- (001)-oriented Te1 Ti2 surface (space group C2/m): DFT-r2SCAN work function 3.80 eV
- chalcopyrite MgSnP2: DFT-HSE06 theoretical least direct gap 2.11 eV
- F3 Sn1 (space group Fm-3m): DFT-HSE06 least vertical distance from the electrons' band to the next, near its edge, in HSE06, up to 5 eV 2.61 eV
- As1 B2 P1 (space group P-4m2): DFT-HSE06 theoretical least direct gap 1.99 eV, density 4.22 g/cm³, energy above competing phases 27 meV/atom
- scheelite-type DyNbO4: PBE0 (remark: 4f moments left out) net moment 0.00 μB/atom
- K1 La2 Nb1 O6 (space group C2/m): TASK theoretical band gap 4.99 eV
- Zn2GeO4 (space group Pnma), (210) surface: DFT-r2SCAN surface energy 0.76 J/m2
- N5 Sc1 Ti4 (space group I4/m), spin-orbit: if heavy: r²SCAN with the coupling to phonons Sommerfeld coefficient γ in r2SCAN, with any correction for spin-orbit coupling 16.50 mJ/(mol K²)
- Au4 Ba3 Sn4 (space group Immm): Ziman's formula (on r²SCAN's electron-phonon coupling, with PBEsol's spin-orbit correction) rise of the phonon-limited resistivity with temperature at 300 K in r2SCAN, with any correction for spin-orbit coupling 0.339 % per K
- (210)-oriented Al1 Ta4 Te8 surface (space group F-43m): DFT-r2SCAN work function 4.46 eV
- Pd5 Te1 (space group C2/m): DFT-r2SCAN width of the hyperbolic range of photon energy 0.00 eV, chroma C* 6, lightness L* 80, redness a* 1, yellowness b* 6, least plasma energy over polarisations 3.05 eV
- (110)-oriented Co1 Pt1 Sc4 surface (space group I422): DFT-r2SCAN surface energy 1.44 J/m2
- As4 Be1 Cd1 Ge2 (space group I-42m), start: HSE06: G₀W₀@HSE06 least direct gap by G0W0 from HSE06 0.48 eV, excess of the least direct gap over the band gap by G0W0 from HSE06 0.11 eV
- Cd3 Mn1 Te4 (space group I-42m): DFT-r2SCAN largest atomic moment 4.40 μB, magnetisation 0.00 T, lead of parallel spins over the best other order -7 meV per magnetic atom
- K2Zn3SiAs4 (space group C222): DFT-r2SCAN lattice thermal conductivity in its best direction at 300 K by the Boltzmann equation in r2SCAN 1.79 W/(m K), share of the lattice thermal conductivity in r2SCAN at 300 K that is left in grains of 50 nm 76.8 %
- GaSiP (space group Imm2): r²SCAN+rVV10, Reuss's bound at 300 K Reuss bulk modulus at 300 K by r2SCAN 88.3 GPa